- initially clean Si(100)-p(2×2) with buckled dimers after adsorption of 13.5 S atoms per nm², reaction S(g) → S(surface), 1.18 nm² slab cell: rev-vdW-DF2//r²SCAN+rVV10 (remark: r2SCAN+rVV10 missed its lab check on metals; a rebuilt layer, which a real surface needn't reach) mean ΔE_rxn from zero up to this coverage -4.53 eV
- Rh (space group Fm-3m), cleavage through a sheet of interstitial He in the (111) plane, 4.0 He per nm² or 1 per 4 primitive cells of the plane, neutral cell, cut between atomic planes 2.19 Å apart, with He on the relaxed surface after cleaving: DFT (r2SCAN) (remark: r2SCAN probably overstates the clean faces' magnetism; the guest has left the surface) He Bader charge 0.00 e
- 4H-SiC, niobium substitutional on silicon, 4H, site Si_k, charge 0, 2S = 1, n_def = 1 × 10²⁰ cm⁻³: r²SCAN + T-matrix and Boltzmann transport (remark: this method missed its lab check; leaves out scattering by the defect's spin or reorientation; rough, as its electronic state depends on the k-points; the force constants are rough) mode-averaged phonon-defect scattering rate at 2 THz with only the interatomic force constants (IFCs) perturbed 0.42 ns⁻¹, mode-averaged phonon-defect scattering rate at 3 THz with only the interatomic force constants (IFCs) perturbed 2.6 ns⁻¹, mode-averaged phonon-defect scattering rate at 4 THz with only the interatomic force constants (IFCs) perturbed 13 ns⁻¹, mode-averaged phonon-defect scattering rate at 6 THz with only the interatomic force constants (IFCs) perturbed 230 ns⁻¹, mode-averaged phonon-defect scattering rate at 8 THz with only the interatomic force constants (IFCs) perturbed 110 ns⁻¹, mode-averaged phonon-defect scattering rate at 12 THz with only the interatomic force constants (IFCs) perturbed 61 ns⁻¹
- the reaction TiF2* → TiF* + F* on Al-terminated γ-TiAl(110) precovered with 17.5 Al per nm², 1.37 nm² cell: rev-vdW-DF2 Ti-F bond length in the transition state (breaking bond) 3.14 Å, absolute value of the transition-state imaginary frequency, frozen slab 88 cm^-1, q_ads(TS), net Bader charge -0.40 e, E_ZPE(TS) − E_ZPE(IS) -0.01 eV